Simulation summary

According to r2SCAN, wolfram (W) (Im-3m, no. 229) (in biaxial tension in (110), equal strains in the plane, free along its normal) has an initial biaxial modulus of 586 GPa.
At the r2SCAN on r2SCAN+rVV10 geometries level, an O atom (bonded to H and C, and to Cu of the surface) of intact adsorbed iPrOH on bare Cu(111) slab (coverage 1.14 per nm²) shows a ground-state QTAIM charge of O of -1.18 e, an atoms-in-molecules (AIM) charge on O with the core vacancy present and its charge counted of -1.07 e and a Bader electrons gained by the adsorbate upon core-hole creation (overestimates the charge transfer) of 0.39.
At the HSE06 on r2SCAN geometries level, an O atom (bonded to 1 Ga and 2 Zn; 3.99 Å from the defect) at interstitial H (charge +1; as a hydroxyl; nearest metals Zn at 2.3 Å, Ga at 2.4 Å, Ga at 2.8 Å, Zn at 3.0 Å and Zn at 3.1 Å) in amorphous ternary oxide containing gallium and zinc in a mole ratio of 1 to 2 (remark: such values missed their lab check; a learned potential made the glass; includes a lasting rearrangement of the glass) shows a nuclear quadrupole coupling constant C_Q of ¹⁷O of 5.22 MHz.
According to RPBE//r2SCAN+rVV10, the reaction WF6 → WF5* + F* on Ru(0001) (clean surface) (1.01 nm² cell) (remark: not checked against measurements) has a ΔE, separated reactants → adsorbed products, annealed surface of 0.73 eV.